{"compound": "Ca2ZnN2", "space_group": "No. 139", "method": "DFT (PBE)", "CBM effective mass [m0]": 1.22}
{"compound": "hexagonal CdH2O2", "method": "DFT (PBE)", "CBM effective mass [m0]": 0.32}